Formula & Space group & Method & Result \\
\hline
BaMoFeP2 & #119 & r2SCAN meta-GGA & quadrupole coupling size (Mo) 0.342 MHz; highest NQR line (Mo) 0.103 MHz; field gradient Vzz (Fe) 0.34 ×10²¹ V/m²; field gradient's asymmetry (Fe) 0.00; field gradient Vzz (P) 2.62 ×10²¹ V/m²; field gradient's asymmetry (P) 0.17 \\
Ag6Zn6Ga & #191 & r2SCAN meta-GGA & quadrupole coupling size (Ga) 29.0 MHz; highest NQR line (Ga) 14.5 MHz \\
NiSbAs & Pmn21 & r2SCAN meta-GGA & quadrupole coupling size (Sb) 131 MHz; highest NQR line (Sb) 37.8 MHz; field gradient Vzz (As) 8.39 ×10²¹ V/m²; field gradient's asymmetry (As) 0.04; quadrupole coupling size (As) 63.1 MHz; highest NQR line (As) 31.6 MHz \\
Ca2Pt4CuGe3 & #115 & r2SCAN meta-GGA & quadrupole coupling size (Cu) 0.903 MHz; highest NQR line (Cu) 0.451 MHz \\
Ti2Pt9Al & #123 & r2SCAN meta-GGA & quadrupole coupling size (Al) 0.309 MHz; highest NQR line (Al) 0.093 MHz \\
Sc2HfTiN4 & #10 & r2SCAN meta-GGA & quadrupole coupling size (Ti) 2.84 MHz; highest NQR line (Ti) 0.572 MHz \\
LaIr3Ga4 & #123 & r2SCAN meta-GGA & quadrupole coupling size (Ga) 5.10 MHz; highest NQR line (Ga) 2.67 MHz \\
CaNi2Al5 & Immm & r2SCAN meta-GGA & quadrupole coupling size (Ni) 4.54 MHz; highest NQR line (Ni) 2.27 MHz \\
SrIr3Cu2 & #191 & r2SCAN meta-GGA & quadrupole coupling size (Cu) 23.8 MHz; highest NQR line (Cu) 11.9 MHz \\
ZrTa2W & #123 & r2SCAN meta-GGA & quadrupole coupling size (Ta) 553 MHz; highest NQR line (Ta) 118 MHz; field gradient Vzz (W) 3.66 ×10²¹ V/m²; field gradient's asymmetry (W) 0.00 \\
K2TiHF7 & #11 & r2SCAN meta-GGA & quadrupole coupling size (H) 0.218 MHz; highest NQR line (H) 0.164 MHz \\
CsSb4Cl13 & I-4 & r2SCAN+rVV10 & quadrupole coupling size (Sb) 321 MHz; highest NQR line (Sb) 95.4 MHz \\